According to RPBE, a substitutional Al impurity at the Ni site in NiPd (space group R3̄m, rhombohedral) (25% Al) has a net spin moment of the cell of 2.007 μB and a largest spin moment on one atom of 0.595 μB.
At the r2SCAN level, a substitutional F impurity at the O site (site 4 of 4) in CuGaO₈W₂ (space group P2, monoclinic) (1 in 16) shows a net spin moment of the cell of 1 μB and a largest spin moment on one atom of 0.346 μB.
According to r2SCAN, a substitutional Ta impurity at the Mo site in α-MoNa₂O₄ (1 in 4) has a net spin moment of the cell of 1 μB and a largest spin moment on one atom of 0.206 μB.
According to PBE, N substituting for O (next to 2 Ge and 1 Si) in GeSiO4 (space group Cmmm) (1 in 16) has a net spin moment of the cell of 0.999 μB and a largest spin moment on one atom of 0.536 μB.
According to HSE06, a neutral vacant O site (next to 3 V) in Al₃C₄O₄V₃ (space group Pm, monoclinic) (28-atom cell) has a net spin moment of the cell of 5.992 μB and a largest spin moment on one atom of 1.360 μB.
At the revPBE level, a substitutional F impurity at the O site (site 2 of 4) in Ag₂O₇P₂Pd (space group C2/c, monoclinic) (1 in 14) (remark: doubtful) shows a net spin moment of the cell of 1 μB and a largest spin moment on one atom of 0.361 μB.
According to PBE, K substituting for Ba in cubic BaSnO3 (space group Pm-3m) (25% K) (remark: doubtful) has a net spin moment of the cell of 0.253 μB and a largest spin moment on one atom of 0.013 μB.
According to PBEsol, a neutral vacant Si site (site 2 of 2) in ordered Ge₀.₂₅Si₀.₇₅O₂ (space group Cmmm, orthorhombic) (24-atom cell) (remark: doubtful: the moment doesn't fit the electron count, so bands are partly filled on this k-mesh) has a net spin moment of the cell of 3.069 μB and a largest spin moment on one atom of 0.476 μB.
According to r2SCAN+D3(BJ)-ATM, a substitutional P impurity at the O site (site 2 of 4) in ordered LuTa₀.₅Nb₀.₅O₄ (space group P2, monoclinic) (1 in 16) has a net spin moment of the cell of 1 μB and a largest spin moment on one atom of 0.404 μB.
According to LDA, S substituting for F in BaCaF2Cl2 (space group P4mm) (1 in 8) has a net spin moment of the cell of 1 μB and a largest spin moment on one atom of 0.449 μB.
At the r2SCAN level, a neutral Se vacancy (site 3 of 3) in Zr4S2Se3Te3 (space group P3m1) (48-atom cell) (remark: doubtful) shows a net spin moment of the cell of 0.185 μB and a largest spin moment on one atom of 0.010 μB.
At the r2SCAN level, neutral H in an interstitial position in As₂MgO₈Si (space group Amm2, orthorhombic) (24-atom cell) shows a net spin moment of the cell of 1 μB and a largest spin moment on one atom of 0.225 μB.
At the LAK level, a neutral vacant Ce site in ceria (CeO₂) (space group Fm3̄m, cubic) (24-atom cell) shows a net spin moment of the cell of 4 μB and a largest spin moment on one atom of 0.427 μB.
At the HSE03 level, a substitutional C impurity at the N site in wurtzite InN (space group P6₃mc, hexagonal) (1 in 18) shows a net spin moment of the cell of 1 μB and a largest spin moment on one atom of 0.314 μB.
At the r2SCAN level, a substitutional As impurity at the S site (site 2 of 4) in ordered W₀.₂₅Mo₀.₇₅SSe (space group P3m1, trigonal) (25% As) (remark: doubtful) shows a net spin moment of the cell of 0.444 μB and a largest spin moment on one atom of 0.231 μB.
At the AM05 level, a substitutional Sb impurity at the Pb site (site 3 of 3) in Pb₆SeTe₅ (space group P3̄m1, trigonal) (1 in 18) (remark: doubtful) shows a net spin moment of the cell of 0.000 μB and a largest spin moment on one atom of 0.000 μB.
According to HSE06, a substitutional Cd impurity at the Na site in N₃NaSi₂ (space group Cmc2₁, orthorhombic) (25% Cd) (remark: doubtful) has a net spin moment of the cell of 0.333 μB and a largest spin moment on one atom of 0.112 μB.
According to PBEsol, a neutral vacant Sn site (site 1 of 2) in N₄Sn₃ (space group P31c, trigonal) (28-atom cell) has a net spin moment of the cell of 4 μB and a largest spin moment on one atom of 0.697 μB.
At the rev-vdW-DF2 level, a neutral vacant W site (next to 6 Se) in ordered W₀.₇₅Mo₀.₂₅SeTe (space group P3m1, trigonal) (36-atom cell) (remark: doubtful: the moment doesn't fit the electron count, so bands are partly filled on this k-mesh) shows a net spin moment of the cell of 0.878 μB and a largest spin moment on one atom of 0.090 μB.
At the MS2 level, a neutral vacant O site (next to 2 Li, 1 Ni and 1 W) in Li₂NiO₈W₂ (space group P1̄, triclinic) (26-atom cell) shows a net spin moment of the cell of 4 μB and a largest spin moment on one atom of 1.663 μB.
According to PBEsol, a neutral vacant Ga site in zincblende GaSb (32-atom cell) (remark: doubtful) has a net spin moment of the cell of 0.010 μB and a largest spin moment on one atom of 0.000 μB.
At the PBE level, a neutral Zn vacancy (site 2 of 2) in Mg3CdZn2O6 (space group P3m1) (36-atom cell) (remark: doubtful: the moment doesn't fit the electron count, so bands are partly filled on this k-mesh) shows a net spin moment of the cell of 1.518 μB and a largest spin moment on one atom of 0.285 μB.
According to AM05, a substitutional Cd impurity at the Ga site (site 1 of 3) in ordered In₀.₅Ga₀.₅N (space group Cm, monoclinic) (16.7% Cd) (remark: doubtful) has a net spin moment of the cell of 0.000 μB and a largest spin moment on one atom of 0.000 μB.
At the PBEsol level, a substitutional Pt impurity at the Cr site in CrNaSe₂ (space group R3̄m, rhombohedral) (14.3% Pt) (remark: doubtful: the moment doesn't fit the electron count, so bands are partly filled on this k-mesh) shows a net spin moment of the cell of 17.96 μB and a largest spin moment on one atom of 2.797 μB.
At the mBJ level, a substitutional N impurity at the O site (6-fold site) in O₆SnSr₂Zr (space group I4/m, tetragonal) (16.7% N) shows a net spin moment of the cell of 1 μB and a largest spin moment on one atom of 0.693 μB.
According to PBEsol, a substitutional S impurity at the F site in alpha-CsF₂H (space group I4/mcm, tetragonal) (1 in 16) has a net spin moment of the cell of 1 μB.
At the r2SCAN level, a neutral vacant O site (site 2 of 2) in ordered NaTa₀.₅Nb₀.₅O₃ (space group R3, rhombohedral) (40-atom cell) (remark: doubtful: the moment doesn't fit the electron count, so bands are partly filled on this k-mesh) shows a net spin moment of the cell of 1.185 μB and a largest spin moment on one atom of 0.141 μB.
According to PBE+D3(BJ), a neutral vacant Mo site (next to 6 S) in ordered MoSSe₀.₅Te₀.₅ (space group P3m1, trigonal) (24-atom cell) (remark: doubtful: the moment doesn't fit the electron count, so bands are partly filled on this k-mesh) has a net spin moment of the cell of 1.486 μB and a largest spin moment on one atom of 0.247 μB.
At the PBE+D3(BJ) level, a substitutional Fe impurity at the Al site (next to 1 Al and 3 S) in ordered AlSe₀.₅S₀.₅ (space group P6̄m2, hexagonal) (1 in 16) shows a net spin moment of the cell of 3.003 μB and a largest spin moment on one atom of 2.758 μB.
According to PBE, a neutral vacant vanadium site (5-fold site) in O₅V₂ (space group Pnma, orthorhombic) (28-atom cell) has a net spin moment of the cell of 0.999 μB.
At the MS2 level, a neutral Sn vacancy (6-fold site) in Sn3GeSi2N8 (space group Imm2) (28-atom cell) (remark: doubtful) shows a net spin moment of the cell of 3.997 μB and a largest spin moment on one atom of 0.453 μB.
According to PBE, a neutral vacant Zn site in Mg₂O₃Zn (space group P3̄m1, trigonal) (under +3% of biaxial strain in the (0001) plane ({111} on the underlying cubic axes), 24-atom cell) has a net spin moment of the cell of 1.999 μB and a largest spin moment on one atom of 0.132 μB.